Calculated properties

According to r2SCAN meta-GGA, the (110) surface of CdHgS2 [I-42d] (4.1 Å film) has an ionization potential of 5.96 eV.
At the r2SCAN meta-GGA level, a (100)-oriented Ga<sub>3</sub>AlBAs<sub>5</sub> surface [#44] (t<sub>film</sub> = 3.8 Å) shows an ionization potential of 5.28 eV.
According to r2SCAN meta-GGA, the (010) surface of HgZnS2 [Pna21] (11.9 Å film) has an ionization potential of 6.08 eV.
At the WC level, the (100) facet of mercury thallium chloride HgTlCl [#129] (t<sub>film</sub> = 8.7 Å) shows an ionization potential of 5.20 eV.
At the rVV10 level, an ultrathin sheet of AsP<sub>3</sub> [#8] (4L) (remark: doubtful) shows an ionization potential of 5.39 eV.
According to v2-sregTM, the (001) surface of VNbO4 [P2/c] (7.5 Å film) has an ionization potential of 4.78 eV.
At the DFT (PBEsol) level, the (110) surface of K3BP2 [C2/c] (6.2 Å film) shows an ionization potential of 2.91 eV.
At the HSE06 hybrid DFT level, a neutral Ga-on-B antisite in a sheet of GaBNP (32-atom cell) shows an ionization potential of 5.82 eV.
According to MS1, I substituting for Br in a sheet of At2Br (1 in 12) (remark: doubtful) has an ionization potential of 6.10 eV.
At the SCAN+rVV10 level, the (100) facet of cesium magnesium bromide Cs<sub>2</sub>MgBr<sub>4</sub> [#139] (t<sub>film</sub> = 5.4 Å) shows an ionization potential of 5.84 eV.
According to DFT-LDA, an ultrathin sheet of cadmium chloride CdCl<sub>2</sub> [#166] (1-layer slab) has an ionization potential of 7.93 eV.
According to HSE12s, the (10-10) facet of cesium potassium sodium phosphide CsKNaP [#164] (t<sub>film</sub> = 9.0 Å) has an ionization potential of 1.93 eV.
According to HISS, a film, in (100) orientation, of strontium oxide SrO<sub>2</sub> (around 10 angstroms thick, outermost oxygen swapped out for sulfur) has an ionization potential of 6.39 eV.
According to r2SCAN meta-GGA, an ultrathin sheet of InGa<sub>2</sub>Te<sub>2</sub>Se [#8] (1-layer slab) has an ionization potential of 5.32 eV.
At the r2SCAN meta-GGA level, the (101) facet of copper zirconium fluoride Cu<sub>2</sub>ZrF<sub>8</sub> [#97] (t<sub>film</sub> = 9.4 Å) shows an ionization potential of 8.53 eV.
According to DFT-LDA, a film, in (010) orientation, of Ga<sub>3</sub>Al<sub>2</sub>NP<sub>4</sub> (~8 Å thick, indexed on the ordered crystal's axes, outermost P replaced by Sb) has an ionization potential of 5.01 eV.